crystal  symmetry  system  method  remark  result
BaWO4  P21/m  N substituting for O (site 2 of 3), 1 in 16  LDA  doubtful: it includes the strain energy of another functional's geometry  substitution energy 4.5 eV
W2Mo3Se10 (tungsten molybdenum selenide)  -  substitutional S on the Se site (site 2 of 5) in a sheet, 1 in every 20 substituted  HSE06  doubtful  electron affinity 3.7 eV
FeMn3B3C  Pm, monoclinic  -  r²SCAN+rVV10  -  energy of formation -0.3 eV/atom
Al8PAs5Sb2  Pm, monoclinic  neutral Al vacancy (site 7 of 8), supercell size: 64 atoms  r2SCAN  doubtful: the moment doesn't fit the electron count, so bands are partly filled on this k-mesh  net spin moment of the cell 2 μB; largest spin moment on one atom 0.344 μB
Ga4P2SbAs  Pm, monoclinic  -  r2SCAN  -  bulk modulus 73 GPa
Hf3Ti2C5 (hafnium titanium carbide)  C2/m, monoclinic  substitutional Ag on the Ti site, 1 in every 6 substituted  r²SCAN+SOC  doubtful: it includes the strain energy of another functional's geometry  substitution energy 7.2 eV
Sb2Te3  P-3m1, trigonal  two-dimensional structure, N = 3 layers  HISS  -  computed smallest direct gap 0.854 eV
WCr2  P63/mmc  (10-10) surface, 12.4 Å film  HSE06  doubtful: it includes the strain energy of another functional's geometry  surface energy 3.5 J/m2
ScRhCu4 intermetallic  F-43m, cubic  neutral Sc-on-Rh antisite defect, supercell size: 24 atoms  r²SCAN+rVV10  -  density of states within about 0.4 eV of the Fermi level 0.596 states/eV per atom
CdHg2ZnS4 (cadmium mercury zinc sulfide)  I-42m, tetragonal  (100) slab, film thickness 5.7 Å  r2SCAN  -  computed band gap 1.5 eV
V2In  I4/mmm  -  HSE06  -  bulk modulus 148 GPa
BaCeN2 (barium cerium nitride)  P63/mmc, hexagonal  (11-20) slab, film thickness 5.5 Å  PBEsol  -  ionization energy 1.9 eV